DFT results

NbNi2Al3 [P4/mmm] / r2SCAN / Ni–Al nearest-neighbor distance: 2.46 Å / closest Nb–Nb contact distance: 2.86 Å
Zr2CoPdCu [P21/m] / r2SCAN / 4d-projected local density of states at the Fermi level per eV per zirconium atom: 0.91 / 3d-projected local density of states at the Fermi level per eV per cobalt atom: 0.62 / 4d-projected local density of states at the Fermi level per eV per palladium atom: 0.15 / 3d-projected local density of states at the Fermi level per eV per copper atom: 0.095
Ca2Rh4Sn3Ge [P-4m2] / r2SCAN / magnitude of the Ge quadrupole coupling constant: 23.1 MHz / Ge NQR frequency ν_NQR (highest line): 3.84 MHz
GaAs3O9 [Cc] / r2SCAN / Ga 4s PDOS per atom integrated over occupied states: 0.5 / occupied Ga 4s band center relative to the valence band maximum: -6.72 eV / Ga 4p PDOS per atom integrated over occupied states: 0.8 / occupied Ga 4p band center relative to the valence band maximum: -4.50 eV / As 4s PDOS per atom integrated over occupied states: 0.5 / occupied As 4s band center relative to the valence band maximum: -9.05 eV
CaLaAg4 [Imm2] / r2SCAN / absorptive part of the interband relative permittivity at 3 eV: 6.9 / absorptive part of the interband relative permittivity at 5 eV: 4.7
Ba4IrBr4 [C2/m] / r2SCAN+rVV10 / formation energy from the elements: -1.76 eV per atom
Rb2Hg7 [P-3m1] / r2SCAN / Drude plasma frequency: 3.52 eV / root-mean-square Fermi velocity: 6.94 ×10⁵ m/s / ρ·λ: 28.8 ×10⁻¹⁶ Ω m² / smallest principal plasma frequency: 3.50 eV / largest principal plasma frequency: 3.54 eV / product of resistivity and electron mean free path along the most favourable axis: 27.1 ×10⁻¹⁶ Ω m²
NaLa2PaO6 [R3] / r2SCAN shifted to the HSE06 gap / direct absorption edge (α = 1 μm⁻¹): 5.42 eV / computed onset–gap separation (E_onset − E_gap): 0.05 eV / direct absorption edge (α = 10 μm⁻¹): 6.13 eV / α at 589 nm (direct transitions only): 0.00 per μm / theoretical maximum power conversion efficiency of a 0.5 μm thick solar cell from direct absorption: 0.0 %
CuGaGeS4 [I-4] / r2SCAN / magnitude of the Ga quadrupole coupling constant: 1.28 MHz / Ga NQR frequency ν_NQR (highest line): 0.640 MHz / EFG Vzz (Ge): -0.27 ×10²¹ V/m² / EFG asymmetry parameter η at the Ge site: 0.00 / magnitude of the Ge quadrupole coupling constant: 1.29 MHz / Ge NQR frequency ν_NQR (highest line): 0.215 MHz
C20H12CuN2O4 [C2/c] / r2SCAN+rVV10 / formation energy from the elements: -0.18 eV per atom
Ba6Bi2PTe [P21/c] / r2SCAN+rVV10 / Ba–P nearest-neighbor distance: 3.12 Å / Ba–Te nearest-neighbor distance: 3.38 Å / Ba–Bi nearest-neighbor distance: 3.55 Å
MnNiRhZn [F-43m] / r2SCAN / absorptive part of the interband relative permittivity at 0.5 eV: 28 / absorptive part of the interband relative permittivity at 0.75 eV: 37 / absorptive part of the interband relative permittivity at 1 eV: 32 / absorptive part of the interband relative permittivity at 1.25 eV: 33 / absorptive part of the interband relative permittivity at 1.5 eV: 29 / absorptive part of the interband relative permittivity at 2 eV: 18
ZrTi2Ga4 [I4/mmm] / r2SCAN / optical absorption per unit volume of a small spherical particle in water between 400 and 700 nm: 13 μm²/μm³ / optical absorption per unit volume of a small spherical particle in water between 700 and 1350 nm: 5.7 μm²/μm³
delafossite CuTaN2 / r2SCAN / band gap pressure coefficient: -9.3 meV/GPa / computed volumetric deformation potential of the energy gap: 2.03 eV / computed derivative of the smallest direct gap with respect to ln V: 1.64 eV / B: 217 GPa
MgPdSn2 [P21/m] / r2SCAN / average net Bader charge per Mg atom: 1.53 e / average net Bader charge per Pd atom: -1.32 e / average net Bader charge per Sn atom: -0.11 e
V2Mo2C3 [C2/m] / r2SCAN / magnitude of the Mo quadrupole coupling constant: 2.05 MHz / Mo NQR frequency ν_NQR (highest line): 0.606 MHz
Ag2Au3Al [Cmmm] / r2SCAN / modulus of elasticity in shear: 20.1 GPa / tensile modulus: 57.1 GPa / lateral contraction ratio ν: 0.42 / mass per unit volume: 13.6 g/cm³ / B: 124 GPa / A^U: 8.3
Na2InPuBr6 [R3] / r2SCAN+rVV10 / DOS effective mass md* of the conduction band: 17 mₑ / NC (300 K): 1.7e+21 per cm³ / energy difference from the first conduction band to the next with the same spin: 0.01 eV / energy of the opposite-spin conduction band minimum above the CBM: 1.69 eV / effective hole mass for density of states calculations: 20 mₑ / hole effective density of states (Nv) at 300 K: 2.2e+21 per cm³
Ba2MgAg3Bi4 [P-4m2] / r2SCAN+rVV10 / atomic volume: 29.4 Å³ per atom
V4Pd5Pt4 [I4/m] / r2SCAN / largest spin magnetic moment in an atom-centered sphere: 1.50 μ_B / average spin splitting in the highest 1 eV of occupied states: 0.067 eV / avg. spin splitting (CBM to CBM + 1 eV): 0.070 eV / maximal spin polarization P of the charge current: 31 % / stabilization energy of the best altermagnetic state over the best competing magnetic state: 4.4 meV per magnetic atom
Cs3GaAs2 [P21/c] / r2SCAN+rVV10 / formation energy from the elements: -0.66 eV per atom
Ti6PtBi2 [P-62m] / r2SCAN / DOS at the Fermi level (SOC included): 0.63 per eV per atom
V4GaC2P [P-6m2] / r2SCAN / EFG Vzz (Ga): -12.8 ×10²¹ V/m² / EFG asymmetry parameter η at the Ga site: 0.00 / magnitude of the Ga quadrupole coupling constant: 52.8 MHz / Ga NQR frequency ν_NQR (highest line): 26.4 MHz / EFG Vzz (C): 0.20 ×10²¹ V/m² / EFG asymmetry parameter η at the C site: 0.00
Pt8Si [I4/mmm] / r2SCAN / K0: 267 GPa